First-principles data

| formula | space group | system | theory | remark | result | experiment |
|---|---|---|---|---|---|---|
| copper indium disulfide | #33 | - | r²SCAN | - | energy above the convex hull 0.0 meV/atom; cohesive energy per atom 3.69 eV atom⁻¹; density ρ 4.74 g/cc | CuInS2 (roquesite, I-42d): density 4.8 g/cm³ |
| Zn<sub>5</sub>Ag<sub>3</sub> | #65 | (110) slab, half a plane of AgZn termination above Ag | r²SCAN | - | half the trace of the surface stress tensor (tensile positive) 1.6 N/m | - |
| InNiTh | #189 | (10-10) slab, half a plane of InNiTh termination above In | r²SCAN | - | work function φ 3.84 eV | - |
| HgRh2Se4 | Fd-3m | F on Se's site, in the growth that favours it most | r2SCAN with HSE06 band edges | - | formation energy at the VBM for charge state +1 0.42 eV; formation energy at the VBM for charge state 0 1.36 eV; formation energy at the VBM for charge state -1 2.44 eV | - |
| Ta<sub>2</sub>Mn<sub>3</sub>S<sub>8</sub> | #55 | (110) slab, Mn termination above S, S and Ta | r²SCAN | - | work function φ 5.04 eV | - |
| AgBi<sub>3</sub>O<sub>10</sub>P<sub>2</sub> | #1 | hole self-trapping | r²SCAN | - | polaron stabilization energy 0.95 eV; energy level above the valence band maximum 1.98 eV; energy cost of the lattice distortion 1.03 eV; hopping barrier 0.46 eV | - |
| Cu<sub>2</sub>SrGeS<sub>4</sub> | #154 | (01-12) slab, S termination above CuS | r²SCAN | - | E<sub>surf</sub> 0.57 J/m2 | - |
| Hf<sub>3</sub>Y<sub>4</sub>O<sub>12</sub> | #2 | oxygen monovacancy (V<sub>O</sub>), 2i site at (0.33, 0.42, 0.53) | DD-RSH-CAM | further charges may be stable | E(+1/+2) - E<sub>VBM</sub> 4.78 eV; E<sub>CBM</sub> - E(+1/+2) 2.59 eV; E(0/+1) - E<sub>VBM</sub> 5.11 eV; E<sub>CBM</sub> - E(0/+1) 2.26 eV | - |
| Al<sub>20</sub>Cr<sub>2</sub>Ce | #227 | (111) slab, Ce termination above 3 Al and, on the other side, 3 Al termination above 3 Al and 6 Al | r²SCAN | - | surface energy γ̄ (mean of top and bottom surfaces) 1.08 J/m2; mean direction-averaged surface stress (tensile positive) 2.0 N/m | - |
| Mn3Al2Si3 | P-1 | (001) surface, ending in Mn over Al and Al and, on the other side, ending in Si over Mn | r²SCAN | - | surface energy γ̄ (mean of top and bottom surfaces) 1.81 J/m2; mean direction-averaged surface stress (tensile positive) 0.6 N/m | - |
| Bi<sub>2</sub>O<sub>6</sub>Se | #68 | (111) slab, O termination above 2 Bi, from the bulk band edges | r²SCAN | - | conduction band minimum below the vacuum level 3.68 eV | - |
| lithium tetrabromogallate | #14 | (010) slab, Li termination above Br | r2SCAN+rVV10 | - | half the trace of the surface stress tensor (tensile positive) 0.1 N/m | - |
| terbium ferroborate | #155 | (01-12) slab, O termination above FeBO (out of TbFeB<sub>2</sub>O<sub>2</sub>), O and O, from the bulk band edges | r2SCAN+U | 4f levels left out | ionization energy 7.11 eV | - |
| Ge<sub>5</sub>Si<sub>11</sub> | #8 | (100) slab, GeSi<sub>3</sub> termination above GeSi<sub>3</sub>, GeSi<sub>3</sub>, GeSi<sub>3</sub> and GeSi<sub>3</sub>, from the bulk band edges | r²SCAN | - | ionization energy 4.88 eV | - |
| Mg<sub>x</sub>Zn<sub>1−x</sub>O (x = 0.754) | #225 | randomly substituted solid solution | HSE06 | - | calculated electronic band gap E<sub>g</sub> with SOC included 5.02 eV | - |
| Rh<sub>2</sub>As | #225 | neutral rhodium monovacancy (V<sub>Rh</sub>), in the rhodium-rich limit | r²SCAN | - | energy of formation 1.25 eV | - |